{"formula": "FrRbK2OBr2", "sg": "I4mm", "case": "on the lattice of FrRbK2OI2", "xc": "HSE06", "calculated Eg (direct) [eV]": 2.141}
{"formula": "Ca2MgNBi", "sg": "P4/mmm", "xc": "HSE06", "calculated bandgap [eV]": 0.00}
{"formula": "monoclinic Cd2Hg2SeS2Te", "sg": "No. 6", "case": "uniaxial strain ∥ [010]: +2%", "xc": "PBEsol+D3(BJ)", "calculated bandgap [eV]": 0.00}
{"formula": "hexagonal CdTa3B8", "sg": "No. 191", "xc": "r2SCAN", "⟨dNN⟩ [Å]": 2.037, "length of lattice vector a [Å]": 3.069}
{"formula": "rhombohedral InGaSSe", "sg": "No. 160", "case": "under biaxial strain of -3% in the (0001) plane", "xc": "rev-vdW-DF2", "calculated bandgap [eV]": 0.90}
{"formula": "cubic MnCu4In", "sg": "No. 216", "case": "uniaxial strain ∥ [110]: +1%", "xc": "r2SCAN+rVV10", "volume per atom [Å³/atom]": 13.6}
{"formula": "rhombohedral Nb3Mo3Al2", "sg": "No. 155", "xc": "PBEsol", "remark": "doubtful", "room-temperature resistivity [μΩ cm]": 102.6}
{"formula": "orthorhombic CuSiSO2", "sg": "No. 26", "xc": "TM", "DOS within ~0.4 eV of EF [states/eV per atom]": 0.254, "spin polarization around the Fermi energy [%]": -43.23, "maximum local spin moment [μB]": 0.251}
{"formula": "monoclinic Zr6In3CAs2", "sg": "No. 8", "xc": "LDA", "DOS within ~0.4 eV of EF [states/eV per atom]": 0.497}
{"formula": "monoclinic Pt5Pd", "sg": "No. 10", "xc": "OFR2", "volume per atom [Å³/atom]": 15.0}
{"formula": "tetragonal Ag2CdGeTe4", "sg": "No. 121", "xc": "PBE0", "calculated bandgap [eV]": 1.18}
{"formula": "Cu2Sc2STe3", "sg": "C2", "case": "+1.5% biaxial strain in the (100) plane", "xc": "HSE06", "volume per atom [Å³/atom]": 23.9}